Within DFT-LDA, the (110) surface of La4YSe5 in I4/mmm (6.0 Å film) (remark: doubtful: it includes the strain energy of another functional's geometry) is found to have a surface energy of 0.63 J/m2.

Within DFT (PBEsol), the (111) surface of Ti3Ga in Pm-3m (9.2 Å film) is found to have a surface energy of 2.07 J/m2.

Within r2SCAN meta-GGA, a (010) slab of NiPdGeSi in Pmc21 (thickness t = 5.9 Å) is found to have a surface energy of 1.68 J/m2.

Within MACE-MPA-0 (machine-learned potential), a (010) slab of SnSrS2 in Cm (thickness t = 5.9 Å) is found to have a surface energy of 0.19 J/m2.

Within MS0, a (110) slab of Hf2ScCaN4 in Imma (thickness t = 11.4 Å) (remark: doubtful: it includes the strain energy of another functional's geometry) is found to have a surface energy of 1.17 J/m2.

A (100) slab of SnSrRb2Te4 in I-42m (thickness t = 13.0 Å) was studied in DFT-LDA (remark: doubtful: it includes the strain energy of another functional's geometry), where its surface energy equals 0.25 J/m2.

Within DFT (PBEsol), the (110) surface of Hf2FeCu in Fm-3m (8.9 Å film) is found to have a surface energy of 1.92 J/m2.

A (100) slab of GaNi2La2 in C2/c (thickness t = 13.6 Å) was studied in HSE06 hybrid DFT (remark: doubtful: it includes the strain energy of another functional's geometry), where its surface energy equals 0.83 J/m2.

Within AM05, a (110) slab of MoSrF6 in I4/m (thickness t = 13.0 Å) (remark: doubtful: it includes the strain energy of another functional's geometry) is found to have a surface energy of 0.25 J/m2.

A (010) slab of CaLi2I4 in C2/m (thickness t = 11.4 Å) was studied in DFT-LDA (remark: doubtful: it includes the strain energy of another functional's geometry), where its surface energy equals 0.31 J/m2.

Within EAM (force field), the (110) surface of NiCuAl2 in Fm-3m (6.2 Å film) is found to have a surface energy of 1.25 J/m2.

Within r²SCAN+SOC, the (100) surface of BaCuPS4 in I-4 (13.5 Å film) (remark: doubtful: it includes the strain energy of another functional's geometry) is found to have a surface energy of 0.14 J/m2.

The (010) surface of CsAuSe3 in C2/c (13.1 Å film) was studied in r2SCAN meta-GGA, where its surface energy equals 0.16 J/m2.

Within r²SCAN+rVV10, the (100) surface of Y4InSe3 in I4/mmm (11.6 Å film) is found to have a surface energy of 0.78 J/m2.

A (100) slab of Zn2MgSSe2 in I-4m2 (thickness t = 9.9 Å) was studied in r²SCAN-L (remark: doubtful: it includes the strain energy of another functional's geometry), where its surface energy equals 0.46 J/m2.

Within r²SCAN+rVV10, a (100) slab of ZrMn2Ge2 in I4/mmm (thickness t = 5.6 Å) (remark: doubtful: it includes the strain energy of another functional's geometry) is found to have a surface energy of 1.95 J/m2.

A (100) slab of Cd4MgS5 in I-4m2 (thickness t = 8.2 Å) was studied in PBEsol+D3(BJ) (remark: doubtful: it includes the strain energy of another functional's geometry), where its surface energy equals 0.66 J/m2.

Within DFT (PBEsol), a (110) slab of CuNiYMg in F-43m (thickness t = 11.4 Å) is found to have a surface energy of 1.19 J/m2.

Within r²SCAN+D3(BJ), a (010) slab of Zn3MgS4 in Cm (thickness t = 9.6 Å) (remark: doubtful: it includes the strain energy of another functional's geometry) is found to have a surface energy of 0.66 J/m2.

Within r²SCAN+rVV10, a (010) slab of Bi2FeF8 in C2/m (thickness t = 11.0 Å) (remark: doubtful: it includes the strain energy of another functional's geometry) is found to have a surface energy of 0.54 J/m2.

Within MACE-MPA-0 (machine-learned potential), a (11-20) slab of MoCrCN in P3m1 (thickness t = 7.0 Å) is found to have a surface energy of 2.31 J/m2.

A (10-10) slab of Ti3Zr3Ge2Si in P-62m (thickness t = 18.2 Å) was studied in r²SCAN+SOC (remark: doubtful: it includes the strain energy of another functional's geometry), where its surface energy equals 2.25 J/m2.

Within PET-OMat-S (machine-learned potential), a (010) slab of RhFeS4 in P21/c (thickness t = 8.2 Å) is found to have a surface energy of 0.54 J/m2.

A (100) slab of HgCdS2 in P-4m2 (thickness t = 18.6 Å) was studied in DFT (PBEsol), where its surface energy equals 0.34 J/m2.

The (100) surface of GaAl2AsSb2 in I-4m2 (6.4 Å film) was studied in HISS (remark: doubtful: it includes the strain energy of another functional's geometry), where its surface energy equals 0.74 J/m2.

A (100) slab of PdRb2P2 in Cmcm (thickness t = 13.0 Å) was studied in DFT (PBEsol), where its surface energy equals 0.35 J/m2.

A (311) slab of L1₂-ordered AgPt3 (thickness t = 5.9 Å) was studied in HSEsol (remark: doubtful: it includes the strain energy of another functional's geometry), where its surface energy equals 1.98 J/m2.

Within optB88-vdW, a (10-10) slab of MnAgSe2 in P-3m1 (thickness t = 13.0 Å) (remark: doubtful: it includes the strain energy of another functional's geometry) is found to have a surface energy of 0.61 J/m2.

Within PET-MAD-S 1.6 (machine-learned potential), a (100) slab of CdPb4S5 in Immm (thickness t = 6.1 Å) is found to have a surface energy of 0.71 J/m2.

Within r2SCAN meta-GGA, a (100) slab of NaFrH2 in P4/nmm (thickness t = 13.5 Å) is found to have a surface energy of 0.24 J/m2.

The (110) surface of Ta3W4Cr in P4/mmm (11.1 Å film) was studied in HSE06 hybrid DFT (remark: doubtful: it includes the strain energy of another functional's geometry), where its surface energy equals 3.24 J/m2.

Within HSE06 hybrid DFT, the (11-20) surface of PdAu2 in R-3m (7.1 Å film) (remark: doubtful: it includes the strain energy of another functional's geometry) is found to have a surface energy of 1.23 J/m2.